First-principles data

compound	space group	case	theory	remark	¹⁴N principal hyperfine coupling constant (smallest in magnitude) [MHz]	¹⁴N A-tensor eigenvalue of intermediate magnitude [MHz]	¹⁴N HFC tensor principal value of greatest magnitude [MHz]	core spin-polarisation contribution to the ¹⁴N Fermi contact term [MHz]
wurtzite aluminum nitride	P6_3mc	N self-interstitial neighboring B on the Al site, charge +1, spin 1, about Cs symmetry, nucleus: N with 4 Al at 1.84 to 1.87 Å, 2.64 Å from the atom with the most spin	HSE06	the ground state is unsure	1.84	2.11	5.45	-1.11
h-boron nitride	P6_3/mmc	Si on the B site neighboring C on the B site, at the measured lattice, charge +1, spin 1/2, about C1 symmetry, nucleus: N with 2 B at 1.41 to 1.44 Å and 1 Si at 1.68 Å, 1.68 Å from the atom with the most spin	HSE06	-	12.7	13.1	23.8	-3.23
hexagonal gallium(III) nitride	-	F at an interstitial site neighboring Be on the Ga site, charge -1, spin 1/2, about Cs symmetry, nucleus: N with 3 Ga at 1.87 to 1.92 Å and 1 F at 2.05 Å, with the most spin	HSE06	-	-6.21	-6.39	110	-39.6